With r2SCAN, we obtain for YWN2 [Pnma] an Y 4d partial density of states at the Fermi level per eV per Y atom of 0.026, a W 5d partial density of states at the Fermi level per eV per W atom of 0.13 and a N 2p partial density of states at the Fermi level per eV per N atom of 0.030.
Calculations on ScPd2Si2 [I4/mmm] with r2SCAN yield a modulus of the palladium nuclear quadrupole coupling e²Qq/h of 25.9 MHz, a position of the highest-frequency peak in the palladium NQR spectrum of 7.78 MHz, an EFG Vzz (Si) of -0.48 ×10²¹ V/m² and an EFG asymmetry (Si) of 0.00.
Calculations on La2NiIrZn4 [Amm2] with r2SCAN yield an avg. Im ε_inter for λ from 800 to 2500 nm of 32.
With r2SCAN, we obtain for BaPt2Si4 [I4/mmm] an unscreened intraband plasma energy of 4.46 eV, a minimum principal-axis bare plasma energy ħω_p,min of 4.36 eV, a lowest plasmon energy of 13.20 eV, a plasmonic quality factor −ε1/ε2 at 633 nm of 0.47, an αs (opaque sample) of 38 % and a fraction of daylight transmitted by a 10-nm-thick film of 32 %.
With r2SCAN, we obtain for SrPtGa2Ge [Imm2] a ΔEf of -0.65 eV atom⁻¹.
With r2SCAN+rVV10, we obtain for C24H20Cl2CuN4O4 [P-1] a ΔEf of -0.16 eV atom⁻¹.
Calculations on C11H9F2N3O [P-1] with r2SCAN+rVV10 yield an average volume per atom of 9.6 Å³/atom.
Calculations on Cu5AuZn2 [Pbam] with r2SCAN yield an unscreened intraband plasma energy of 7.29 eV, a minimum principal-axis bare plasma energy ħω_p,min of 7.17 eV, a plasmonic quality factor −ε1/ε2 at 633 nm of 2.8, an αs (opaque sample) of 19 %, a fraction of daylight transmitted by a 10-nm-thick film of 46 % and a hyperbolic spectral bandwidth Δ(ħω) of 0.00 eV.
With r2SCAN, we obtain for CaMg11Ag [C2/m] an elastic constant C46 of 0.5 GPa.
With r2SCAN, we obtain for Sr2CaPd2 [P4/mbm] a ΔEf of -0.53 eV atom⁻¹.
With r2SCAN, we obtain for RbAgGeF6 [P312] a hole effective mass in the ab plane of 32 m0.
Calculations on Cs3AuSe2 [R-3c] with r2SCAN+rVV10 shifted to the HSE06 gap yield a refractive index for 589 nm light polarised normal to the c axis of 1.96 and a real part of the refractive index for E ∥ c at 589 nm of 2.30.